We ran DFT-PBEsol on orthorhombic SrH2F4 (No. 70) and found that its median optical transition energy is 15.87 eV.

We ran DFT-PBEsol on rhombohedral BaGa2B2O7 (No. 155) and found that its median optical transition energy is 10.61 eV.

When monoclinic Mg3SnSSe3 (No. 8) is calculated with DFT-r2SCAN, the median optical transition energy is 4.809 eV.

When MgGeO3 ilmenite is calculated with DFT-PBEsol, the median optical transition energy is 10.47 eV.

When BaSrGeS4 (P21/m) is calculated with DFT-r2SCAN, the median optical transition energy is 6.833 eV.

When monoclinic RbAlS2 (No. 15) is calculated with HSE12s, the median optical transition energy is 8.291 eV.

When monoclinic InGa4BAs6 (No. 6) is calculated with DFT-HSE06, the median optical transition energy is 4.778 eV.

We ran DFT-r2SCAN on rhombohedral CsKOs2F12 (No. 166) (remark: doubtful: two programs disagree under PBEsol) and found that its median optical transition energy is 9.463 eV.

We ran evGW0@r2SCAN on triclinic K3NaH4S4 (No. 1) and found that its median optical transition energy is 11.18 eV.

When TiZrS4 (C2/c) is calculated with HSE06+D3, the median optical transition energy is 4.613 eV.

We ran DFT-PBEsol on tetragonal SrPbBaBN3 (No. 139) and found that its median optical transition energy is 3.351 eV.

We ran r2SCAN0 on monoclinic Al4C3 (No. 12) and found that its median optical transition energy is 7.907 eV.